Relaxed structures from a DFT study of these cases:
- W on Ga's site with added H near the interface of amorphous HfO2 on amorphous InGaZnO4
- W on Ga's site near the interface of amorphous HfO2 on amorphous InGaZnO4

They can include metastable forms and reference structures, such as a clean host or a free molecule. Learned potentials proposed many of the starting structures, and made any amorphous part.

A periodic cell (Ga19HHf40In20O160WZn20, charge +2), relaxed in r2SCAN:
261
Lattice="11 0 0 0 11 0 0 0 26.3517" pbc="T T T"
O 7.876 1.041 0.051
O 6.037 8.422 0.093
In 1.714 9.335 0.23
O 4.38 5.707 0.438
O 5.185 0.103 0.466
Ga 0.887 4.349 0.712
O 3.427 8.284 0.669
In 9.536 2.162 0.853
O 10.406 5.615 0.891
Zn 5.212 2.033 0.953
O 0.198 7.99 1.131
Zn 6.952 7.474 1.526
O 7.642 9.78 1.532
O 7.172 5.427 1.596
In 4.856 9.574 1.807
In 9.707 9.575 1.838
In 1.901 1.063 1.891
O 0.761 10.308 1.892
Zn 7.251 0.604 2.031
O 0.775 2.861 1.993
O 1.832 5.384 2.01
O 3.666 2.194 2.199
Ga 8.975 5.505 2.167
In 3.615 6.622 2.164
O 8.757 7.432 2.248
O 6.59 2.439 2.332
Ga 0.644 6.799 2.485
O 9.228 3.688 2.599
O 9.229 0.925 2.673
Zn 6.1 4.238 2.697
O 5.349 7.74 2.763
O 3.244 10.494 2.832
Zn 2.927 3.803 2.904
O 1.992 7.845 3.154
O 5.878 10.862 3.403
O 4.517 4.903 3.484
Ga 1.709 9.647 3.581
Zn 4.295 0.998 3.69
O 10.443 5.976 3.666
Zn 8.131 2.454 3.753
In 0.073 3.864 3.765
O 10.227 9.289 3.939
O 1.227 0.626 4.112
O 7.626 5.878 4.43
In 9.06 7.582 4.407
In 10.199 0.371 4.587
O 1.952 4 4.601
In 5.759 7.08 4.694
Ga 6.862 10.319 4.828
O 3.666 6.784 5
O 7.257 8.564 4.991
O 6.834 3.073 5.087
O 10.154 2.685 5.194
O 8.219 0.547 5.288
O 3.756 1.82 5.375
O 2.165 9.477 5.446
In 3.609 4.757 5.575
Ga 7.196 4.69 5.774
In 2.059 0.708 6.073
Zn 5.453 2.073 6.102
Ga 3.054 8.022 6.146
O 5.978 0.03 6.316
O 5.633 5.508 6.328
O 10.08 7.52 6.543
O 0.041 10.773 6.531
H 8.046 6.795 6.595
O 4.807 8.403 6.792
Ga 10.553 3.135 6.922
Zn 0.55 8.929 6.882
Ga 7.739 0.895 7.093
O 8.248 4.726 7.351
O 10.763 4.966 7.415
O 1.833 7.533 7.432
Ga 4.907 10.096 7.487
O 0.977 2.073 7.571
O 3.139 4.57 7.607
W 9.306 6.306 7.63
Zn 5.688 6.891 7.722
O 3.197 10.788 7.695
O 6.464 2.145 7.765
O 9.181 2.166 7.783
Zn 1.633 5.73 8.097
O 8.513 10.538 8.09
In 10.422 0.473 8.428
O 7.5 7.131 8.616
In 7.786 3.37 9.006
O 0.616 9.686 9.002
O 5.806 10.351 9.048
Zn 2.045 2.401 9.114
Ga 4.158 4.594 9.247
O 4.606 6.465 9.259
O 9.938 6.741 9.304
In 7.609 9.149 9.303
Ga 2.432 10.117 9.252
Zn 5.512 1.362 9.434
O 3.949 2.742 9.542
O 6.124 4.455 10.018
O 3.623 8.935 9.975
O 2.378 5.484 10.082
O 2.2 0.599 10.264
O 10.114 0.841 10.429
O 7.176 1.909 10.353
O 9.048 4.001 10.603
Ga 3.12 7.203 10.559
In 6.303 6.511 10.655
Ga 0.016 9.12 10.675
O 9.184 9.13 10.767
O 1.261 2.866 10.865
Ga 9.596 5.752 10.852
O 6.437 8.649 11.008
Ga 4.932 9.814 11.079
O 1.399 7.948 11.161
O 5.041 0.648 11.253
In 8.344 0.604 11.418
Zn 0.726 0.924 11.543
In 3.442 1.895 11.557
Ga 1.654 4.48 11.63
O 8.148 6.449 11.705
Zn 6.726 3.284 11.759
O 0.003 5.349 11.917
O 4.481 6.742 11.888
O 3.421 3.95 12.141
O 0.328 9.954 12.394
In 9.834 3.259 12.493
In 8.514 8.432 12.694
O 4.228 9.436 12.763
O 7.945 2.155 12.91
Ga 4.392 5.24 12.926
Ga 1.124 8.288 13.04
O 7.857 10.463 13.028
O 6.122 4.522 13.123
O 10.767 1.555 13.172
O 2.598 1.04 13.254
O 10.4 7.572 13.448
O 2.02 6.636 13.488
Zn 5.463 8.272 13.533
O 1.078 3.905 13.561
Zn 7.694 5.752 13.759
O 7.128 7.581 13.911
Zn 10.386 10.728 13.919
O 9.362 4.627 13.992
Zn 3.292 10.364 14.135
Hf 0.194 5.735 14.173
Hf 1.447 2.144 14.486
Hf 7.399 0.926 14.626
O 1.868 8.867 14.71
O 4.245 5.513 14.752
O 5.632 2.229 15.052
Hf 2.986 7.119 15.31
O 4.676 8.234 15.348
O 9.009 10.861 15.292
O 0.672 0.301 15.445
Hf 5.634 4.2 15.425
O 8.414 2.325 15.719
O 7.319 5.148 15.677
O 6.086 10.805 15.741
O 2.887 2.654 15.826
O 1.616 5.639 15.843
O 0.082 2.776 15.92
O 10.16 5.999 15.938
O 3.312 10.767 16.026
Hf 9.168 4.236 16.22
Hf 9.989 1.14 16.541
Hf 4.527 1.249 16.535
Hf 1.298 9.739 16.721
Hf 5.854 9.012 16.8
O 7.515 7.991 16.93
O 2.379 7.857 17.136
O 10.799 8.249 17.116
O 5.352 4.251 17.344
Hf 1.768 3.358 17.494
Hf 0.577 6.403 17.469
O 10.875 4.32 17.656
O 10.512 10.603 17.775
O 5.08 7.383 17.908
O 5.861 1.456 18.033
O 8.29 4.591 17.971
Hf 9.036 8.721 18.136
O 3.469 2.255 18.246
Hf 6.748 6.092 18.163
O 9.335 1.958 18.274
O 2.257 10.264 18.337
O 5.098 9.909 18.515
O 7.958 10.376 18.508
O 2.106 5.139 18.558
O 1.029 1.991 18.673
Hf 3.54 8.486 19.016
Hf 5.212 3.193 19.16
O 8.117 7.167 19.212
Hf 9.83 3.741 19.31
O 10.581 6.126 19.322
Hf 9.688 0.389 19.62
Hf 6.317 0.24 19.736
Hf 2.561 0.834 19.682
O 5.843 5.269 19.706
O 1.66 7.76 19.681
O 9.987 8.978 19.948
O 6.844 2.485 20.16
O 4.561 1.265 20.363
Hf 1.381 5.756 20.385
O 8.643 4.752 20.546
O 0.531 0.16 20.602
O 2.998 9.913 20.603
O 9.708 2.163 20.739
O 0.416 4.024 20.729
O 4.265 7.584 20.653
O 4.152 3.821 20.785
O 8.116 0.142 20.885
Hf 9.256 6.659 20.926
Hf 0.796 9.117 21.035
O 2.272 1.987 21.381
O 5.985 9.919 21.436
Hf 4.67 5.71 21.585
Hf 7.51 3.539 21.729
O 0.159 7.018 21.748
O 7.907 7.821 21.85
Hf 0.382 2.216 21.864
O 2.548 5.928 21.99
Hf 4.181 9.22 22.246
Hf 4.119 2.326 22.317
O 6.511 5.208 22.284
Hf 7.899 9.77 22.374
O 2.079 8.684 22.598
O 10.077 9.546 22.559
O 4.027 0.22 22.832
O 6.155 2.407 22.873
O 8.96 5.648 22.867
O 5.083 7.394 23.089
O 8.714 2.892 23.223
O 4.15 4.282 23.203
Hf 1.529 6.961 23.45
O 0.616 0.805 23.453
O 0.411 3.385 23.513
Hf 7.25 6.728 23.556
O 8.517 0.122 23.995
O 7.267 8.761 24.108
O 3.26 2.115 24.296
Hf 9.713 4.401 24.317
Hf 10.401 10.41 24.356
Hf 7.324 1.967 24.546
O 3.945 9.265 24.506
O 6.12 0.291 24.558
O 0.092 6.016 24.597
O 2.947 6.332 24.706
Hf 4.123 0.235 24.857
O 5.879 5.844 24.869
O 0.611 8.625 24.885
Hf 1.208 2.061 24.999
Hf 4.003 4.348 25.167
O 8.477 6.352 25.273
Hf 4.568 7.421 25.295
O 8.273 3.568 25.593
O 5.581 3.073 25.707
Hf 7.278 10.018 25.776
O 10.796 0.801 25.925
O 10.762 3.35 25.921
Hf 10.151 7.269 25.863
O 9.304 9.256 25.899
O 2.273 3.683 26.02
O 2.382 0.389 26.121
Zn 6.883 4.805 26.152

A periodic cell (Ga19HHf40In20O160WZn20, charge +2, net moment 2 μB), relaxed in r2SCAN:
261
Lattice="11 0 0 0 11 0 0 0 26.3517" pbc="T T T"
O 7.834 1.081 0.048
O 5.945 8.382 0.075
In 1.642 9.394 0.173
O 5.19 0.021 0.378
O 3.37 8.3 0.523
Ga 0.753 4.327 0.606
O 10.217 5.543 0.711
Zn 5.184 1.921 0.928
In 9.606 2.003 0.867
O 4.277 4.908 1.007
O 0.115 7.936 1.147
Zn 6.924 7.541 1.548
O 7.51 9.739 1.525
O 7.165 5.49 1.618
O 0.64 2.752 1.835
O 1.673 5.429 1.841
In 4.922 9.573 1.83
In 1.911 1.041 1.938
In 3.463 6.67 1.852
In 9.639 9.489 1.885
O 0.809 10.223 1.918
Zn 7.301 0.615 2.128
Ga 8.978 5.485 2.128
O 3.661 2.153 2.193
Zn 5.78 4.284 2.235
O 6.487 2.449 2.336
O 8.692 7.43 2.337
O 9.309 0.631 2.499
O 9.181 3.623 2.516
Ga 0.594 6.81 2.542
Zn 3.14 3.977 2.652
O 5.182 7.615 2.681
O 3.324 10.452 2.867
O 2.047 7.746 3.166
O 5.888 10.887 3.398
Ga 1.812 9.589 3.546
O 10.368 5.872 3.577
Zn 4.34 1.074 3.731
Zn 7.827 2.933 3.673
In 0.087 3.793 3.658
O 4.748 4.742 3.818
O 1.299 0.487 4.11
O 10.169 9.161 4.05
O 2.018 3.944 4.255
In 10.146 0.4 4.453
In 5.582 6.652 4.501
In 8.83 7.468 4.503
O 7.539 5.761 4.753
O 6.941 8.369 4.944
Ga 6.723 10.167 4.869
O 10.263 2.482 5.021
O 8.195 0.253 5.278
O 7.203 2.941 5.412
O 3.807 1.955 5.454
O 3.729 6.385 5.542
O 1.984 9.196 5.459
In 3.493 4.262 5.651
Zn 0.053 8.98 5.962
In 2.08 0.588 6.092
Zn 5.587 2.026 6.153
Ga 7.419 4.601 6.183
O 10.011 7.413 6.347
Ga 2.769 7.741 6.273
O 5.782 10.948 6.262
O 10.973 10.831 6.397
Ga 10.763 2.803 6.736
O 0.269 4.564 6.749
Ga 7.898 0.873 7.001
O 5.747 4.82 7.007
O 4.384 8.327 7.035
O 8.714 4.975 7.514
W 10.632 6.068 7.535
Zn 5.37 6.754 7.502
O 1.466 6.928 7.456
Ga 4.768 10.037 7.486
O 1.138 1.877 7.571
O 9.367 2.067 7.72
O 6.673 2.044 7.791
O 3.152 4.285 7.77
O 3.1 10.771 7.754
O 8.543 10.5 8.073
H 7.838 6.611 8.179
In 10.494 0.305 8.387
O 7.134 7.222 8.483
Ga 4.924 4.232 8.744
Zn 2.398 2.739 8.817
Zn 2.626 5.984 8.806
In 8.121 3.35 8.952
O 5.75 10.254 9.008
O 0.617 9.696 9.138
O 4.595 6.078 9.158
O 10.206 6.428 9.262
In 7.572 9.151 9.267
Zn 5.807 1.206 9.425
O 4.324 2.556 9.432
Ga 2.389 10.147 9.38
O 6.474 4.396 9.926
O 3.542 8.851 10.004
O 7.438 1.839 10.329
O 2.328 0.658 10.425
O 1.295 3.28 10.359
O 10.257 0.576 10.531
In 6.244 6.477 10.537
O 9.091 3.911 10.744
O 2.216 6.138 10.667
O 9.025 9.252 10.791
Ga 9.62 5.697 10.872
Ga 10.864 9.695 10.89
O 6.393 8.568 10.962
Ga 4.937 9.722 10.971
Zn 0.781 1.593 11.117
O 5.342 0.471 11.332
In 8.327 0.456 11.535
In 3.772 1.767 11.495
Ga 2.936 7.688 11.467
Ga 1.746 4.592 11.577
O 8.15 6.482 11.591
O 1.325 8.699 11.572
Zn 7.009 3.293 11.671
O 3.542 3.813 11.941
O 10.954 5.236 12.03
O 4.636 6.692 11.994
In 9.87 3.285 12.631
O 4 9.148 12.592
Ga 4.496 5.071 12.802
In 8.589 8.538 12.81
O 10.494 9.87 12.807
O 0.246 1.778 13.028
O 8.166 2.1 12.963
O 6.213 4.398 13.089
O 7.707 10.498 13.243
Ga 0.776 8.496 13.32
O 3.049 1.05 13.362
Zn 5.456 8.079 13.361
O 1.481 4.101 13.488
O 1.978 6.867 13.481
Zn 7.66 5.77 13.632
O 10.305 7.407 13.565
O 7.167 7.591 13.891
O 9.356 4.697 14.046
Zn 10.702 0.198 14.08
Zn 3.385 10.257 14.131
Hf 0.237 5.707 14.17
Hf 1.894 2.349 14.352
O 4.182 5.5 14.602
Hf 7.655 0.961 14.76
O 1.783 8.988 14.825
O 5.931 2.275 15.137
O 4.649 8.213 15.186
Hf 2.96 7.131 15.274
O 9.337 0.126 15.441
Hf 5.49 4.205 15.43
O 0.987 0.428 15.578
O 7.152 5.251 15.645
O 8.796 2.526 15.745
O 3.343 2.873 15.745
O 0.607 2.891 15.792
O 1.658 5.614 15.87
O 10.197 6.072 15.948
O 6.407 10.879 15.928
O 3.829 10.633 16.004
Hf 8.98 4.476 16.205
Hf 4.737 1.289 16.517
Hf 10.357 1.461 16.71
Hf 5.657 9.135 16.695
Hf 1.111 9.727 16.773
O 7.336 8.091 16.96
O 2.255 7.862 17.115
O 10.666 8.266 17.178
Hf 1.874 3.466 17.369
O 5.315 4.369 17.373
Hf 0.537 6.426 17.466
O 10.774 4.236 17.581
O 4.887 7.44 17.822
O 10.47 10.674 17.827
O 8.157 4.722 17.999
O 5.909 1.537 18.094
Hf 6.59 6.196 18.12
Hf 8.893 8.766 18.135
O 3.466 2.312 18.208
O 2.272 10.28 18.24
O 1.021 1.923 18.323
O 9.27 2.003 18.332
O 2.029 5.183 18.549
O 5.059 9.939 18.546
O 7.907 10.431 18.625
Hf 3.439 8.515 18.962
Hf 5.184 3.274 19.163
O 7.995 7.228 19.206
Hf 9.728 3.834 19.29
O 10.508 6.089 19.289
Hf 9.541 0.455 19.623
Hf 2.506 0.876 19.567
O 5.727 5.392 19.715
O 1.56 7.789 19.669
Hf 6.241 0.25 19.756
O 9.887 8.851 19.974
O 6.798 2.619 20.191
O 4.505 1.321 20.326
Hf 1.297 5.766 20.388
O 0.415 0.192 20.537
O 8.572 4.851 20.558
O 4.157 7.646 20.627
O 2.878 9.982 20.568
O 9.616 2.239 20.742
O 4.046 3.884 20.739
O 0.381 4.003 20.651
Hf 9.186 6.763 20.871
O 8.012 0.211 20.972
Hf 0.687 9.141 21.026
O 2.194 2.003 21.266
O 5.902 9.922 21.432
Hf 4.588 5.76 21.535
Hf 0.312 2.2 21.816
Hf 7.492 3.603 21.763
O 0.087 6.989 21.754
O 7.834 7.838 21.908
O 2.48 5.94 22
Hf 4.044 2.379 22.239
Hf 4.064 9.307 22.163
O 6.391 5.239 22.314
Hf 7.787 9.813 22.417
O 9.998 9.535 22.533
O 1.986 8.678 22.574
O 3.967 0.306 22.763
O 6.082 2.466 22.845
O 8.821 5.606 22.901
O 4.981 7.418 23.038
O 8.688 2.808 23.203
O 4.071 4.312 23.187
O 0.54 0.79 23.407
O 0.371 3.378 23.45
Hf 7.153 6.742 23.525
Hf 1.489 6.949 23.463
O 8.465 0.069 24.03
O 7.055 8.773 24.112
O 3.157 2.159 24.21
Hf 9.673 4.339 24.247
Hf 10.341 10.382 24.337
O 3.864 9.394 24.381
O 6.094 0.28 24.468
Hf 7.222 2.01 24.538
O 0.004 6.014 24.539
Hf 4.112 0.362 24.796
O 2.924 6.399 24.844
O 0.554 8.605 24.875
Hf 1.156 2.029 24.953
O 5.633 5.848 25.027
Hf 3.977 4.273 25.14
Hf 4.526 7.633 25.092
O 8.311 6.535 25.274
O 8.094 3.699 25.434
O 5.422 2.836 25.581
O 10.626 3.249 25.836
Hf 10.085 7.268 25.835
Hf 7.203 10.044 25.776
O 10.827 0.687 25.906
O 2.134 3.73 25.878
O 9.236 9.247 25.909
O 2.397 0.427 26.101
Zn 7.034 5.104 26.103

A periodic cell (Ga19HHf40In20O160WZn20, charge +3, net moment 1 μB), relaxed in r2SCAN:
261
Lattice="11 0 0 0 11 0 0 0 26.3517" pbc="T T T"
O 7.834 1.087 0.061
O 5.933 8.398 0.089
In 1.63 9.415 0.168
O 5.192 0.042 0.392
O 3.356 8.319 0.533
Ga 0.766 4.344 0.614
O 10.23 5.57 0.738
Zn 5.181 1.945 0.925
In 9.606 2.023 0.858
O 4.256 4.917 1.095
O 0.09 7.968 1.154
Zn 6.921 7.538 1.54
O 7.51 9.739 1.535
O 7.164 5.491 1.619
O 0.647 2.769 1.85
In 4.919 9.577 1.821
In 1.919 1.062 1.92
O 1.653 5.441 1.88
In 3.432 6.698 1.862
In 9.63 9.508 1.88
O 0.804 10.253 1.92
Zn 7.288 0.621 2.107
Ga 8.972 5.493 2.132
O 3.667 2.168 2.206
Zn 5.792 4.287 2.257
O 6.486 2.448 2.353
O 8.677 7.427 2.37
O 9.301 0.655 2.503
O 9.192 3.641 2.535
Ga 0.564 6.832 2.539
Zn 3.169 3.993 2.691
O 5.17 7.619 2.686
O 3.329 10.469 2.861
O 2.014 7.778 3.161
O 5.889 10.886 3.404
Ga 1.81 9.618 3.527
O 10.366 5.89 3.607
Zn 4.348 1.081 3.72
Zn 7.849 2.907 3.672
In 0.118 3.821 3.659
O 4.833 4.691 3.901
O 1.305 0.503 4.116
O 10.162 9.176 4.052
O 2.045 3.946 4.296
In 10.152 0.426 4.44
In 5.577 6.673 4.503
In 8.846 7.466 4.52
O 7.527 5.78 4.799
O 6.953 8.365 4.937
Ga 6.739 10.162 4.855
O 10.265 2.507 5.009
O 8.209 0.244 5.281
O 7.192 2.908 5.409
O 3.66 6.422 5.385
O 3.815 1.928 5.462
O 2.01 9.236 5.451
In 3.539 4.301 5.678
Zn 0.074 9.027 5.928
In 2.098 0.585 6.093
Ga 7.28 4.567 6.146
Zn 5.579 1.975 6.167
Ga 2.823 7.776 6.219
O 5.823 10.918 6.283
O 10.079 7.449 6.354
O 10.973 10.865 6.392
Ga 10.761 2.775 6.73
O 0.116 4.582 6.784
Ga 7.877 0.811 7.016
O 5.632 4.811 6.966
O 4.455 8.287 6.974
O 1.541 6.955 7.443
O 1.151 1.886 7.547
Ga 4.793 9.996 7.498
O 8.503 5.036 7.594
W 10.759 6.162 7.561
Zn 5.503 6.816 7.626
O 9.353 2.067 7.716
O 3.114 10.715 7.735
O 6.67 2.009 7.796
O 3.104 4.297 7.77
H 8.023 5.846 8.015
O 8.543 10.467 8.092
In 10.481 0.283 8.389
O 7.192 7.1 8.56
Zn 2.385 2.728 8.82
Ga 4.897 4.217 8.763
Zn 2.662 5.987 8.837
In 8.085 3.257 9.003
O 5.779 10.202 9.008
O 0.616 9.672 9.115
O 4.597 6.049 9.172
In 7.591 9.023 9.234
O 10.249 6.451 9.267
Zn 5.784 1.156 9.43
O 4.311 2.523 9.382
Ga 2.391 10.118 9.379
O 6.455 4.335 9.932
O 3.55 8.825 9.991
O 2.304 0.656 10.376
O 7.411 1.777 10.36
O 1.305 3.261 10.365
O 10.257 0.56 10.515
In 6.298 6.461 10.519
O 9.144 3.885 10.686
O 2.198 6.14 10.673
O 9.028 9.236 10.778
Ga 9.64 5.674 10.861
Ga 10.865 9.671 10.878
O 6.423 8.566 11.014
Ga 4.953 9.687 10.97
Zn 0.771 1.58 11.125
O 5.288 0.455 11.308
In 8.342 0.394 11.537
In 3.732 1.756 11.479
Ga 2.945 7.673 11.492
Ga 1.759 4.576 11.579
O 8.177 6.441 11.603
O 1.337 8.708 11.563
Zn 6.946 3.213 11.706
O 3.571 3.815 11.88
O 10.961 5.2 12.028
O 4.66 6.672 11.972
In 9.847 3.268 12.614
O 3.997 9.122 12.586
Ga 4.505 5.059 12.792
In 8.585 8.508 12.803
O 10.485 9.858 12.795
O 8.159 2.069 12.95
O 0.229 1.772 13.022
O 6.212 4.367 13.091
O 7.698 10.471 13.248
O 3.021 1.034 13.34
Zn 5.47 8.053 13.348
Ga 0.777 8.488 13.31
O 1.52 4.084 13.482
O 1.996 6.863 13.457
O 10.318 7.385 13.544
Zn 7.669 5.741 13.634
O 7.176 7.559 13.895
O 9.37 4.673 14.043
Zn 10.694 0.181 14.076
Zn 3.386 10.244 14.12
Hf 0.246 5.687 14.162
Hf 1.881 2.327 14.362
O 4.187 5.487 14.591
Hf 7.649 0.943 14.763
O 1.779 8.977 14.817
O 5.921 2.26 15.136
O 4.658 8.201 15.178
Hf 2.966 7.126 15.264
O 9.334 0.11 15.439
Hf 5.491 4.193 15.432
O 0.984 0.426 15.568
O 7.161 5.225 15.635
O 8.785 2.51 15.743
O 3.331 2.851 15.746
O 0.587 2.895 15.789
O 1.662 5.614 15.858
O 10.201 6.06 15.936
O 6.403 10.87 15.934
O 3.82 10.624 15.991
Hf 8.988 4.461 16.204
Hf 4.733 1.274 16.519
Hf 10.351 1.449 16.705
Hf 5.661 9.12 16.691
Hf 1.118 9.72 16.768
O 7.343 8.083 16.961
O 2.263 7.86 17.108
O 10.671 8.26 17.174
Hf 1.869 3.46 17.369
O 5.318 4.371 17.375
Hf 0.538 6.419 17.456
O 10.781 4.241 17.588
O 4.893 7.438 17.827
O 10.471 10.667 17.827
O 8.165 4.725 18
O 5.909 1.538 18.096
Hf 6.597 6.194 18.127
Hf 8.9 8.767 18.133
O 3.466 2.312 18.213
O 2.275 10.277 18.24
O 1.022 1.915 18.319
O 9.275 2.007 18.33
O 2.033 5.182 18.546
O 5.058 9.941 18.539
O 7.912 10.43 18.625
Hf 3.443 8.514 18.959
Hf 5.184 3.273 19.162
O 7.999 7.232 19.211
Hf 9.729 3.839 19.293
O 10.514 6.094 19.292
Hf 9.543 0.458 19.621
Hf 2.506 0.875 19.564
Hf 6.242 0.249 19.749
O 5.736 5.392 19.723
O 1.569 7.791 19.673
O 9.893 8.849 19.978
O 6.798 2.623 20.193
O 4.508 1.321 20.33
Hf 1.302 5.766 20.382
O 0.417 0.196 20.54
O 8.581 4.859 20.571
O 4.165 7.65 20.631
O 2.878 9.983 20.57
O 9.618 2.24 20.742
O 4.052 3.887 20.744
O 0.387 4.003 20.653
Hf 9.192 6.776 20.87
O 8.013 0.213 20.97
Hf 0.696 9.143 21.021
O 2.199 2.003 21.267
O 5.902 9.925 21.436
Hf 4.591 5.764 21.533
Hf 0.316 2.201 21.81
Hf 7.485 3.613 21.76
O 0.092 6.993 21.76
O 7.835 7.845 21.917
O 2.483 5.944 22.001
Hf 4.045 2.378 22.237
Hf 4.064 9.309 22.161
O 6.389 5.247 22.33
Hf 7.786 9.823 22.416
O 9.991 9.545 22.541
O 1.987 8.682 22.579
O 3.966 0.309 22.767
O 6.081 2.474 22.857
O 8.823 5.623 22.921
O 4.981 7.421 23.05
O 8.684 2.822 23.202
O 4.066 4.314 23.192
O 0.545 0.798 23.414
O 0.376 3.381 23.452
Hf 7.156 6.755 23.529
Hf 1.488 6.952 23.456
O 8.458 0.085 24.036
O 7.049 8.787 24.12
O 3.166 2.164 24.223
Hf 9.683 4.341 24.24
Hf 10.338 10.397 24.334
O 3.853 9.4 24.389
O 6.088 0.3 24.484
Hf 7.225 2.022 24.538
O 0.005 6.022 24.55
Hf 4.108 0.362 24.797
O 2.923 6.402 24.857
O 0.547 8.62 24.88
Hf 1.162 2.047 24.952
Hf 3.981 4.294 25.134
O 5.618 5.851 25.061
Hf 4.521 7.64 25.093
O 8.297 6.553 25.297
O 8.125 3.693 25.456
O 5.445 2.887 25.604
O 10.643 3.274 25.847
Hf 10.078 7.279 25.834
Hf 7.203 10.054 25.776
O 10.83 0.709 25.912
O 2.148 3.741 25.895
O 9.233 9.265 25.917
O 2.399 0.439 26.115
Zn 7.036 5.086 26.099
